Simulation summary

rev-vdW-DF2 gives arsenic pentaselenide (As2Se5) (space group C2/m) an average first-shell bond length around the Se site of 2.589 angstrom. DFT-HSE06 predicts that Pb3Zn4Se7 (space group Cm) has an average first-shell bond length around the Se site of 2.542 angstrom. r2SCAN+D3(BJ) predicts that C4H10N2Se4 (space group P21/c) has an average first-shell bond length around the Se site of 1.868 angstrom. DFT-r2SCAN gives La4AgSe7 (space group C2/m) an average first-shell bond length around the Se site of 2.935 angstrom. HSE06+D3 gives C5H8Se3 (space group C2/c) an average first-shell bond length around the Se site of 1.888 angstrom. DFT-HSE06 gives Rb2SrSn2Se4 (space group C2/m) an average first-shell bond length around the Se site of 2.941 angstrom. DFT-PBEsol gives BiSbSe3 (space group C2/m) an average first-shell bond length around the Se site of 2.959 angstrom. DFT-r2SCAN gives Y5Se7 (space group C2/m) an average first-shell bond length around the Se site of 2.905 angstrom. r2SCAN+D3(BJ) predicts that BiTaSe4 (space group C2/m) (remark: doubtful: the result may have an error that comes from the set-up or the analysis) has an average first-shell bond length around the Se site of 2.675 angstrom. rVV10 predicts that C4Se6 (space group P21/c) has an average first-shell bond length around the Se site of 1.893 angstrom. DFT-PBEsol gives Ti4CoSe8 (space group C2/m) an average first-shell bond length around the Se site of 2.517 angstrom. DFT-r2SCAN gives TaWSe5 (space group C2/c) an average first-shell bond length around the Se site of 2.526 angstrom.